Simulation summary

According to PBEsol on HSE06 geometries, the model's 10 Si atoms bonded to three C and one N in the 4H-SiC in a stack of nitrided SiO2 on the polar faces of 4H-SiC (remark: atoms' shifts narrowly missed their lab check; one small model of the interface; the frozen core made Si's shifts 12% too large in test molecules) has a mean initial-state Si 2p binding-energy shift (relative to the mean line inside the 4H-SiC) of 0.36 eV, a lowest initial-state Si 2p binding-energy shift (relative to the mean line inside the 4H-SiC) of 0.08 eV and a highest initial-state Si 2p binding-energy shift (relative to the mean line inside the 4H-SiC) of 0.78 eV.
At the PBEsol on HSE06 geometries level, the model's 7 Si atoms bonded to two Si, one Ge and one O in the Si0.5Ge0.5 in a stack of SiO2 on strain-free, (001)-oriented Si0.5Ge0.5 (remark: atoms' shifts narrowly missed their lab check; one small model of the interface; the alloy is an ordered stand-in; the frozen core made Si's shifts 12% too large in test molecules) shows an average initial-state silicon 2p core-level binding energy shift with respect to the mean line position within the Si0.5Ge0.5 of 0.48 eV, a min ΔE_B(Si 2p, initial state) relative to the Si0.5Ge0.5 interior mean of 0.34 eV and a maximum initial-state Si 2p binding energy shift relative to the average line inside the Si0.5Ge0.5 of 0.63 eV.
At the PBEsol on HSE06 geometries level, the model's 80 Si atoms bonded to four Si in the Si in a stack of Si(001)/SiO2/Hf0.5Zr0.5O2 stack (remark: atoms' shifts narrowly missed their lab check; one small model of the interface; the frozen core made Si's shifts 12% too large in test molecules) shows a mean initial-state Si 2p binding energy shift relative to the average in the Si interior of -0.05 eV, a minimum initial-state Si 2p core-level shift relative to the mean line inside the Si of -0.56 eV and a highest Si 2p binding energy shift in the initial-state approximation, referenced to the average inside the silicon of 0.17 eV.
At the PBEsol on HSE06 geometries level, the model's 10 Si atoms bonded to two O and two Si in the Si in a stack of HfO2/nitrided SiO2 on Si(001) (remark: atoms' shifts narrowly missed their lab check; one small model of the interface; the frozen core made Si's shifts 12% too large in test molecules) shows a mean initial-state Si 2p binding energy shift relative to the average in the Si interior of 0.89 eV, a minimum initial-state Si 2p core-level shift relative to the mean line inside the Si of 0.53 eV and a highest Si 2p binding energy shift in the initial-state approximation, referenced to the average inside the silicon of 1.19 eV.